First-principles data

[r2SCAN meta-GGA] amorphous InGaZnO_x (In/Ga/Zn molar ratio 3/1/2), O atom (bonded to 1 Ga and 2 Zn; 2.83 Å from the defect) at interstitial H (charge +1; as a hydroxyl; nearest metals Zn at 2.4 Å, In at 2.5 Å, Zn at 2.7 Å, In at 2.8 Å and Ga at 2.8 Å) (remark: such values missed their lab check; a learned potential made the glass): C_Q(¹⁷O) = 4.58 MHz, EFG asymmetry parameter η = 0.10
[HSE06 on r2SCAN geometries] amorphous InGaZnO_x (In/Ga/Zn molar ratio 5/1/6), O atom (bonded to 3 In and 1 Zn; 3.95 Å from the defect) at an O vacancy holding two H (charge +2; as one H on metal and a hydroxyl; the missing O was bonded to 4 Zn; nearest metals Zn at 1.9 Å, Zn at 1.9 Å, Zn at 2.0 Å, Zn at 2.0 Å and Ga at 3.6 Å) (remark: such values missed their lab check; a learned potential made the glass): C_Q(¹⁷O) = 2.02 MHz
[LAK on r2SCAN geometries] amorphous ternary oxide containing gallium and zinc in a mole ratio of 5 to 1, O atom (bonded to 3 Ga; 3.75 Å from the defect) at an O vacancy with one H 2.2 Å away (charge -1; as H on metal; the missing O was bonded to 2 Ga and 1 Zn; the metals nearest to the vacant site are Ga at 1.6 Å, Ga at 1.7 Å, Zn at 2.4 Å, Ga at 3.0 Å and Ga at 3.1 Å) (remark: such values missed their lab check; a learned potential made the glass; metals trap two of the electrons): C_Q(¹⁷O) = 4.93 MHz
[r2SCAN meta-GGA] amorphous ternary oxide containing indium and gallium in a mole ratio of 1 to 1, O atom (neighbours In at 2.05 Å (which has 4 O), In at 2.28 Å (6 O), In at 2.29 Å (6 O), In at 2.56 Å (7 O); 3.61 Å from the defect) at an O vacancy holding two H (charge 0; as two H on metals; the missing O was bonded to 3 In and 1 Ga; nearest metals In at 1.9 Å, In at 2.1 Å, Ga at 2.4 Å, In at 2.5 Å and In at 3.9 Å) (remark: such values missed their lab check; a learned potential made the glass): C_Q(¹⁷O) = -3.67 MHz, EFG asymmetry parameter η = 0.72
[r2SCAN meta-GGA] amorphous ternary oxide containing indium and gallium in a mole ratio of 1 to 5, O atom (bonded to 3 Ga; 2.33 Å from the defect) at an O vacancy (charge +2; the missing O was bonded to 3 Ga; nearest metals Ga at 1.8 Å, Ga at 2.3 Å, Ga at 2.4 Å, Ga at 2.5 Å and In at 3.5 Å) (remark: such values missed their lab check; a learned potential made the glass): C_Q(¹⁷O) = 5.40 MHz, EFG asymmetry parameter η = 0.33
[HSE06 on r2SCAN geometries] amorphous In-Ga oxide (In:Ga = 1:2), O atom (bonded to 2 In and 1 Ga; 2.97 Å from the defect) at an O vacancy with one H 2.7 Å away (charge -1; as H on metal; the missing O was bonded to 1 In and 2 Ga; the metals nearest to the vacant site are Ga at 0.8 Å, In at 2.3 Å, Ga at 2.8 Å, Ga at 3.2 Å and Ga at 3.5 Å) (remark: such values missed their lab check; a learned potential made the glass; metals trap two of the electrons, and in HSE06 such forms are almost never as stable as charge +1; the sign means little, as η is near 1): C_Q(¹⁷O) = 4.91 MHz
[r2SCAN meta-GGA] amorphous Ga-Zn oxide (Ga:Zn = 1:1), O atom (bonded to 1 Ga and 2 Zn; 2.95 Å from the defect) at an O vacancy holding two H (charge 0; as two H on metals; the missing O was bonded to 2 Ga and 1 Zn; nearest metals Ga at 1.7 Å, Ga at 2.9 Å, Ga at 3.1 Å, Zn at 3.6 Å and Ga at 3.7 Å) (remark: such values missed their lab check; a learned potential made the glass; includes a lasting rearrangement of the glass): C_Q(¹⁷O) = 5.18 MHz, EFG asymmetry parameter η = 0.40
[r2SCAN meta-GGA] amorphous InGaZnO_x (In/Ga/Zn molar ratio 2/1/2), O atom (bonded to 4 Zn; to 1 Ga and 3 Zn without the defect; 3.79 Å from the defect) at interstitial H (charge +1; as a hydroxyl; nearest metals Zn at 2.5 Å, Zn at 2.6 Å, In at 2.8 Å, In at 2.8 Å and In at 3.2 Å) (remark: such values missed their lab check; a learned potential made the glass; includes a lasting rearrangement of the glass): C_Q(¹⁷O) = 1.79 MHz, EFG asymmetry parameter η = 0.72
[r2SCAN with semicore states] amorphous ternary oxide containing gallium and zinc in a mole ratio of 2 to 1, O atom (bonded to 2 Ga at 1.80 to 1.81 Å), sample 3, generated by quenching, no defect introduced (remark: such values missed their lab check; a learned potential made the glass): C_Q(¹⁷O) = -6.54 MHz
[LAK on r2SCAN geometries] amorphous ternary oxide containing indium and zinc in a mole ratio of 1 to 1, O atom (bonded to 1 In and 2 Zn; 3.40 Å from the defect) at an O vacancy with one H 4.2 Å away (charge +1; as H on metal; the missing O was bonded to 3 In and 1 Zn; the metals nearest to the vacant site are In at 2.0 Å, In at 2.3 Å, In at 2.5 Å, Zn at 2.6 Å and Zn at 2.6 Å) (remark: such values missed their lab check; a learned potential made the glass): C_Q(¹⁷O) = 2.84 MHz
[LAK on r2SCAN geometries] amorphous InGaZnO_x (In/Ga/Zn molar ratio 3/2/1), O atom (bonded to 1 In and 2 Ga; 3.70 Å from the defect) at interstitial H (charge -1; as a hydroxyl; nearest metals Ga at 2.4 Å, In at 2.8 Å, Zn at 2.9 Å, Zn at 3.0 Å and Ga at 3.6 Å) (remark: such values missed their lab check; a learned potential made the glass; it may ionize in a larger cell; metals trap two of the electrons, and in HSE06 such forms are almost never as stable as charge +1; includes a lasting rearrangement of the glass): C_Q(¹⁷O) = 6.01 MHz
[LAK on r2SCAN geometries] Ga2O3 in the amorphous phase, O atom (bonded to 3 Ga; to 2 Ga without the defect; 3.02 Å from the defect) at interstitial H (charge +1; as a hydroxyl; nearest metals Ga at 2.4 Å, Ga at 2.5 Å, Ga at 2.8 Å, Ga at 3.0 Å and Ga at 3.1 Å) (remark: such values missed their lab check; a learned potential made the glass; includes a lasting rearrangement of the glass): C_Q(¹⁷O) = 5.40 MHz
[LAK on r2SCAN geometries] amorphous ternary oxide containing indium and gallium in a mole ratio of 2 to 1, O atom (bonded to 3 In; 3.15 Å from the defect) at interstitial H (charge -1; as a hydroxyl; nearest metals In at 2.8 Å, In at 2.8 Å, In at 3.0 Å, In at 3.0 Å and In at 3.2 Å) (remark: such values missed their lab check; a learned potential made the glass; metals trap two of the electrons, and in HSE06 such forms are almost never as stable as charge +1; includes a lasting rearrangement of the glass): C_Q(¹⁷O) = 5.09 MHz
[r2SCAN with semicore states] amorphous In-Ga-Zn oxide (In:Ga:Zn = 10:1:1), O atom (bonded to 2 Ga and 1 Zn at 1.86 to 1.97 Å), defect-free, quenched sample 6 (remark: such values missed their lab check; a learned potential made the glass): C_Q(¹⁷O) = 4.59 MHz
[r2SCAN with semicore states] amorphous InGaZnO_x (In/Ga/Zn molar ratio 1/2/1), O atom (bonded to 2 Ga and 2 Zn at 1.89 to 2.04 Å), sample 5, generated by quenching, no defect introduced (remark: such values missed their lab check; a learned potential made the glass): C_Q(¹⁷O) = -1.89 MHz
[HSE06 on r2SCAN geometries] amorphous In-Ga-Zn oxide (In:Ga:Zn = 2:1:3), O atom (bonded to 4 Zn; 3.29 Å from the defect) at interstitial H (charge -1; as a hydroxyl; nearest metals Zn at 2.3 Å, In at 2.5 Å, Zn at 2.6 Å, In at 2.8 Å and In at 2.8 Å) (remark: such values missed their lab check; a learned potential made the glass; it may ionize in a larger cell; metals trap two of the electrons, and in HSE06 such forms are almost never as stable as charge +1): C_Q(¹⁷O) = -2.87 MHz
[r2SCAN meta-GGA] amorphous In-Ga-Zn oxide (In:Ga:Zn = 2:3:1), O atom (bonded to 2 In and 2 Ga; 3.01 Å from the defect) at interstitial H (charge -1; as a hydroxyl; nearest metals Ga at 2.4 Å, Ga at 2.5 Å, In at 2.6 Å, Ga at 2.7 Å and In at 2.9 Å) (remark: such values missed their lab check; a learned potential made the glass; it may ionize in a larger cell; metals trap two of the electrons, and in HSE06 such forms are almost never as stable as charge +1): C_Q(¹⁷O) = 3.28 MHz, EFG asymmetry parameter η = 0.45
[LAK on r2SCAN geometries] amorphous InGaZnO_x (In/Ga/Zn molar ratio 3/1/1), O atom (bonded to 4 In at 2.10 to 2.26 Å), sample 6, generated by quenching, no defect introduced (remark: such values missed their lab check; a learned potential made the glass): C_Q(¹⁷O) = 1.82 MHz
[r2SCAN with semicore states] amorphous ternary oxide containing indium and zinc in a mole ratio of 5 to 1, O atom (bonded to 2 In and 1 Zn at 1.92 to 2.07 Å), sample 4, generated by quenching, no defect introduced (remark: such values missed their lab check; a learned potential made the glass): C_Q(¹⁷O) = 4.90 MHz
[LAK on r2SCAN geometries] amorphous Ga-Zn oxide (Ga:Zn = 1:2), O atom (bonded to 1 Ga and 3 Zn; to 1 Ga and 2 Zn without the defect; 2.70 Å from the defect) at an O vacancy holding two H (charge 0; as two H on metals; the missing O was bonded to 2 Ga and 1 Zn; nearest metals Zn at 1.7 Å, Ga at 2.3 Å, Ga at 2.3 Å, Zn at 3.4 Å and Ga at 3.4 Å) (remark: such values missed their lab check; a learned potential made the glass): C_Q(¹⁷O) = 1.97 MHz
[r2SCAN meta-GGA] amorphous ternary oxide containing indium and zinc in a mole ratio of 1 to 5, O atom (bonded to 1 In and 3 Zn; 2.60 Å from the defect) at an O vacancy holding two H (charge +2; as one H on metal and a hydroxyl; the missing O was bonded to 2 In and 2 Zn; nearest metals Zn at 1.8 Å, In at 2.4 Å, In at 2.4 Å, Zn at 2.8 Å and Zn at 3.6 Å) (remark: such values missed their lab check; a learned potential made the glass): C_Q(¹⁷O) = 2.38 MHz, EFG asymmetry parameter η = 0.56
[LAK on r2SCAN geometries] amorphous InGaZnO_x (In/Ga/Zn molar ratio 4/1/1), O atom (bonded to 3 In, 1 Ga and 1 Zn at 1.97 to 2.60 Å), sample 5, generated by quenching, no defect introduced (remark: such values missed their lab check; a learned potential made the glass): C_Q(¹⁷O) = 1.76 MHz
[HSE06 on r2SCAN geometries] amorphous In-Ga-Zn oxide (In:Ga:Zn = 2:1:1), O atom (bonded to 4 In; 2.92 Å from the defect) at an O vacancy (charge +2; the missing O was bonded to 3 In and 1 Ga; nearest metals In at 2.2 Å, In at 2.3 Å, Ga at 2.4 Å, In at 2.5 Å and In at 3.3 Å) (remark: such values missed their lab check; a learned potential made the glass): C_Q(¹⁷O) = 2.98 MHz
[LAK on r2SCAN geometries] amorphous In-Ga-Zn oxide (In:Ga:Zn = 1:3:6), O atom (bonded to 2 Ga and 1 Zn at 1.82 to 1.98 Å), defect-free, quenched sample 8 (remark: such values missed their lab check; a learned potential made the glass): C_Q(¹⁷O) = 5.09 MHz
[LAK on r2SCAN geometries] amorphous In-Zn oxide (In:Zn = 2:1), O atom (bonded to 3 In and 1 Zn; 3.48 Å from the defect) at interstitial H (charge -1; as a hydroxyl; nearest metals In at 2.5 Å, Zn at 2.5 Å, In at 2.6 Å, In at 2.7 Å and In at 3.0 Å) (remark: such values missed their lab check; a learned potential made the glass; it may ionize in a larger cell; metals trap two of the electrons, and in HSE06 such forms are almost never as stable as charge +1; the sign means little, as η is near 1): C_Q(¹⁷O) = -2.62 MHz
[r2SCAN meta-GGA] amorphous ternary oxide containing indium and gallium in a mole ratio of 3 to 1, O atom (bonded to 4 In; 3.04 Å from the defect) at an O vacancy with one H 3.6 Å away (charge -1; as H on metal; the missing O was bonded to 3 In and 1 Ga; the metals nearest to the vacant site are Ga at 1.3 Å, In at 1.7 Å, In at 2.6 Å, In at 2.6 Å and In at 3.7 Å) (remark: such values missed their lab check; a learned potential made the glass; metals trap two of the electrons, and in HSE06 such forms are almost never as stable as charge +1): C_Q(¹⁷O) = 2.03 MHz, EFG asymmetry parameter η = 0.61
[HSE06 on r2SCAN geometries] amorphous InGaZnO_x (In/Ga/Zn molar ratio 5/1/3), O atom (of a hydroxyl; neighbours In at 2.12 Å (which has 5 O), In at 2.25 Å (6 O), In at 2.44 Å (6 O); H at 1.042 Å; 1.04 Å from the defect) at interstitial H (charge +1; as a hydroxyl; nearest metals In at 2.6 Å, In at 2.6 Å, In at 2.7 Å, In at 2.7 Å and In at 2.8 Å) (remark: such values missed their lab check; a learned potential made the glass): C_Q(¹⁷O) = 3.62 MHz, EFG asymmetry parameter η = 0.35
[LAK on r2SCAN geometries] amorphous Ga-Zn oxide (Ga:Zn = 1:5), O atom (bonded to 4 Zn; 3.08 Å from the defect) at an O vacancy holding two H (charge 0; as two H on metals; the missing O was bonded to 4 Zn; nearest metals Zn at 1.6 Å, Zn at 2.1 Å, Zn at 2.1 Å, Zn at 2.7 Å and Zn at 3.5 Å) (remark: such values missed their lab check; a learned potential made the glass; includes a lasting rearrangement of the glass; the sign means little, as η is near 1): C_Q(¹⁷O) = -1.61 MHz
[HSE06 on r2SCAN geometries] amorphous In-Zn oxide (In:Zn = 1:3), O atom (bonded to 3 Zn; 3.11 Å from the defect) at an O vacancy (charge +2; the missing O was bonded to 2 In and 1 Zn; nearest metals In at 2.4 Å, In at 2.4 Å, Zn at 2.7 Å, Zn at 3.0 Å and Zn at 3.4 Å) (remark: such values missed their lab check; a learned potential made the glass): C_Q(¹⁷O) = 4.90 MHz
[HSE06 on r2SCAN geometries] amorphous InGaZnO4 quenched at 3 K/ps, O atom (bonded to 3 In and 1 Zn; 2.83 Å from the defect) at an O vacancy (charge +2; the missing O was bonded to 2 In, 1 Ga and 1 Zn; nearest metals Zn at 2.3 Å, Ga at 2.3 Å, In at 2.4 Å, In at 2.4 Å and Zn at 3.7 Å) (remark: such values missed their lab check; a learned potential made the glass): C_Q(¹⁷O) = -1.94 MHz